Computed values

Calculations on the Ir(CH$_2$CHCH)(CO)$_3$* fragmentation step giving Ir(CO)$_3$* + CH$_2$CHCH* on an Ir(211) slab with optB88-vdW//rev-vdW-DF2 (remark: the same calculation in rev-vdW-DF2 missed its lab check) yield an activation barrier from the adsorbed reactant of 0.23 eV. With GGA-PBEsol, we obtain for the band of the symmetric C-H stretch of CH3 bonded to N (the lower in wavenumber of 2 such; 2 modes per cell) at the reacting site after the step SiMe2(NMe2)2 → SiMe2(NMe2)* + NMe2* on bare monoclinic HfO2(-111) (1.3 nm² cell) (remark: not checked against measurements; the product may have lower forms) an infrared intensity (per cell, field normal to the surface) of 53 km/mol. Calculations on a Zn atom (bonded to 4 O; 3.88 Å from the defect) at an O vacancy with one H 4.2 Å away (charge -1; as H on metal; the missing O was bonded to 1 Ga and 3 Zn; the metals nearest to the vacant site are Zn at 1.4 Å, Zn at 1.4 Å, Zn at 1.6 Å, Zn at 3.4 Å and Zn at 3.4 Å) in In-Ga-Zn oxide (amorphous, 1:3:6 metal atomic ratio) with r²SCAN (remark: such values missed their lab check; a learned potential made the glass; metals trap two of the electrons, and in HSE06 such forms are almost never as stable as charge +1) yield a quadrupole coupling C_Q of ⁶⁷Zn of 19.1 MHz and a field-gradient asymmetry η of 0.35. Calculations on substitutional phosphorus on the silicon site neighboring a hydrogen interstitial (P$_{Si}$–H$_{i}$) in zircon-type ZrSiO$_4$ (charge -2, C1 symmetry, local vibrational mode: the 2nd highest of 2, a bend or wag of H across its bond to P) with PBEsol at r2SCAN's lattice (remark: the structure may be metastable in r2SCAN) yield a harmonic wavenumber of 1410 cm-1. With r2SCAN+rVV10, we obtain for the band of the antisymmetric deformation of CH3 bonded to N (12 modes per cell) at the reacting site after the step Ge-H* + Hf(NMe2)4 → Ge-Hf(NMe2)3* + HNMe2 on Ge(100)-(2×1):H with one H bonded to each Ge of every dimer (cell area 1.3 nm²) (remark: not checked against measurements; the product may have lower forms) an infrared intensity (per cell, field normal to the surface) of 22 km/mol. With r2SCAN+rVV10, we obtain for (Al, Mo) co-doped rutile TiO$_2$ with 2 Al and 1 Mo on Ti sites in 8 formula units (most stable arrangement identified, unstressed, Imm2 (No. 44), ideal rutile frame with a ≤ b) (remark: this method missed its lab check; another form of the cell is lower in this method; functionals give different space groups; the cell is polar, so this may be a frozen ferroelectric's response; undoped rutile TiO2 comes out much too soft) a soft-mode frequency along a of 81 cm-1, a soft-mode frequency along b of 81 cm-1, a soft-mode frequency along c of 138 cm-1, a soft-mode share of the ionic permittivity along a of 0.64, a soft-mode share of the ionic permittivity along b of 0.64 and a soft-mode share of the ionic permittivity along c of 0.33. With r²SCAN, we obtain for MgZnO$_2$ (space group 26, Pmc2₁) with an Si concentration of 6.6×10²⁰ cm⁻³ on Mg sites (3.12% of them) (ordered-alloy model without spin-orbit coupling, periodic arrangement of neutral dopant atoms, undoped bulk r2SCAN cell dimensions) (remark: the same calculation in HSE06 missed its lab check) an optical effective mass of the electrons of 0.505 m_e and a unscreened plasma energy of 1.90 eV. With HSE06 on r2SCAN geometries, we obtain for an extra K atom in amorphous Sc2O3 (charge +1, mean over cells) (remark: not checked against measurements; a learned potential made the glass; a lower path may be missing) a barrier to migrate 10 Å from its lowest site of 3.56 eV. With LAK on r2SCAN geometries, we obtain for an O atom (bonded to 3 Ga; 2.80 Å from the defect) at interstitial H (charge -1; as a hydroxyl; nearest metals Ga at 2.4 Å, Ga at 2.4 Å, Ga at 2.5 Å, Ga at 3.0 Å and Ga at 3.2 Å) in amorphous Ga2O3 (remark: such values missed their lab check; a learned potential made the glass; metals trap two of the electrons) a quadrupole coupling C_Q of ¹⁷O of 5.19 MHz. Calculations on a vacant N site at the coherent twin boundary whose (111) twinning plane passes through the cation sites of hafnium nitride in Fm$\bar{3}$m with RPBE on r2SCAN geometries (remark: not checked against measurements; the reference site may not be converged) yield a segregation energy (on the site nearest the fault plane, negative if bound) of -0.005 eV. Calculations on the etch step F2(g) → 2 F (near the surface, with no covalent bond to it), with none of the surface's bonds parted, where those two aren't free atoms, but lie 2.0 Å apart as the molecule's anion (the first reaction of F2 near the C-C back bond of (*C)2(*CH)CH) on diamond(100)-(2×1), with one H on each dimer atom (1.01 nm² cell) with r2SCAN+rVV10 (remark: this method missed its lab check on barriers; another bond may react more easily; no saddle was found) yield an activation barrier (from the start of the path) of 0.00 eV. With r²SCAN, we obtain for an O atom (bonded to 1 In, 1 Ga and 1 Zn; 3.07 Å from the defect) at an O vacancy (charge +2; the missing O was bonded to 2 Ga and 2 Zn; nearest metals Ga at 2.1 Å, Zn at 2.2 Å, Zn at 2.4 Å, Ga at 2.4 Å and Zn at 3.2 Å) in In-Ga-Zn oxide (amorphous, 2:1:3 metal atomic ratio) (remark: such values missed their lab check; a learned potential made the glass) a quadrupole coupling C_Q of ¹⁷O of 5.80 MHz and a field-gradient asymmetry η of 0.75. With RPBE on rescaled r2SCAN geometries, we obtain for a free-standing 0.77 nm diameter [001] nanowire of Pt2Si in I4/mmm (18 atoms per repeat, as Pt12Si6) (remark: run without spin, though it may be magnetic) a density of states at the Fermi level of 0.857 states/(eV atom). Calculations on an O atom (neighbours Zn at 1.91 Å (which has 4 O), In at 2.10 Å (5 O), In at 2.19 Å (6 O)) in amorphous InGaZnO4 of low density (4.75 g/cm³) (defect-free, quenched sample 6, 1 eV broadening, energy scale calibrated to ZnO's measured peak) with LAK with a full core hole on r2SCAN geometries (remark: not checked against measurements; a learned potential made the glass) yield a peak cross-section of the O K-edge absorption (1st of 2 peaks) of 1.07 Mb and a peak cross-section of the O K-edge absorption (2nd of 2 peaks) of 0.61 Mb. Calculations on the pre-reaction complex of the gas-phase protolysis SnCl$_4$ + CH$_3$CH$_2$OH → Sn(CH$_3$CH$_2$O)Cl$_3$ + HCl (spin multiplicity 1) with r2SCAN-D4//ωB97X-D3(BJ) (remark: not checked against measurements) yield an enthalpy at 298 K relative to the separated reactants of -43.6 kJ/mol. Calculations on a Cl atom (in Cl3Ti; bonded to Ti) of the adsorbed product of the step TiCl4 → TiCl3* + Cl* on W(110), with half a layer of O in threefold hollows (2×1) (coverage 0.88 per nm²) with r2SCAN ΔSCF on r2SCAN+rVV10 geometries (remark: its lab check passed, but had no case like this; the product may have lower forms) yield a core-level Cl 2p3/2 binding energy (from the Fermi level, calibrated to one measured line) of 198.25 eV. With RPBE//r2SCAN+rVV10, we obtain for the ligand transfer F* + Al(CH3)2(OCH3) → OCH3* + AlF(CH3)2, which hands OCH3 to a top Li atom (originally bonded to 5 F) on LiF(100) (1.18 nm² cell) (remark: r2SCAN+rVV10 missed its lab check on barriers; a lower path may exist) an activation barrier (from the adsorbed state) of 1.45 eV, a transition-state energy (relative to the separated reactants) of 1.03 eV, a reverse barrier (from the adsorbed products) of 0.81 eV and an overall barrier (largest rise from any state to a later one, desorption included) of 1.45 eV. With ωB97M-V/SMD//B3LYP-D4, we obtain for the fourth transition state (TS4) of water attack on the Si-O bond of the SiO$_2$ model cluster Si(OSiH$_3$)F$_2$-OSiH$_3$ in aqueous solution (4 further explicit waters, in pure water, associative path; at this point: Si-O breaks) a Si-O Wiberg bond order (bond to the leaving group) of 0.20, an intrinsic atomic orbital charge on the central Si of 2.00 e and an intrinsic atomic orbital charge on the leaving O of -0.88 e. Calculations on the reaction CH3C(CH2)CH3* → CH3C(CH)CH3* + H* on Si-terminated Mo5Si3(110) with optB88-vdW//rev-vdW-DF2 (remark: the same calculation in rev-vdW-DF2 missed its lab check) yield an activation barrier from the adsorbed reactant of 0.83 eV and an energy of the transition state relative to the gas-phase reactant of -0.54 eV. With BEEF-vdW + harmonic transition-state theory on rescaled rev-vdW-DF2 geometries and vibrations, we obtain for outward hopping of N at the Al termination of Al$_3$Ta(110) (1.4 N/nm², most stable site at 2.15–5 Å depth → most stable site at depth ≤ 2.15 Å) (remark: not checked against measurements) a log10 of the rate constant in s⁻¹ (200 °C) of 2.1, a log10 of the rate constant in s⁻¹ (300 °C) of 4.0 and a log10 of the rate constant in s⁻¹ (400 °C) of 5.3. With r²SCAN, we obtain for substitutional calcium on the yttrium site neighboring a hydrogen interstitial (Ca$_{Y}$–H$_{i}$) in cubic yttrium oxide (charge 0, C1 symmetry, local vibrational mode: the highest of 3, mainly a stretch of O-H) an isotope shift of the harmonic wavenumber (D in place of the defect's H) of -931.7 cm-1, a harmonic H/D wavenumber ratio (D in place of the defect's H) of 1.373 and an isotope shift of the harmonic wavenumber (¹⁸O in place of ¹⁶O at an O 0.98 Å from the defect's H) of -11.3 cm-1. Calculations on substitutional selenium on the phosphorus site neighboring an indium vacancy (Se$_{P}$–V$_{In}$) in ZB indium phosphide (charge -1, spin 1/2, about Cs symmetry, nucleus: In with 4 P at 2.53 to 2.60 Å, 6.39 Å from the atom with the most spin, mean of 2 alike) with HSE (remark: the isotropic part lacks core polarization) yield an isotropic ¹¹⁵In hyperfine coupling a of 29.0 MHz and an axial ¹¹⁵In hyperfine coupling b (A∥ = a + 2b) of 3.38 MHz. With r2SCAN on HSE06 geometries, we obtain for substitutional gallium on the aluminum site neighboring an oxygen self-interstitial (Ga$_{Al}$–O$_{i}$) in corundum (alumina) (charge -1, spin 1/2, about C1 symmetry, nucleus: Al with 6 O at 1.83 to 2.05 Å, 1.85 Å from the atom with the most spin) (remark: this charge is never the stable one) a quadrupole coupling eQVzz/h of ²⁷Al of -7.34 MHz and a net spin on the atom (in its Voronoi cell) of -0.004 electrons. Calculations on the third transition state in the aqueous cleavage of the Si-Si bond of Si(OH)3-Si(GeH3)3 (a cluster model of SiGe) by HF (3 further explicit waters, etchant at 1 mol/L, associative path; at this point: 3 H transfers) with B3LYP-D4/C-PCM yield a Si-Si distance (bond to the leaving group) of 3.995 Å and a magnitude of the imaginary frequency of 979 cm-1.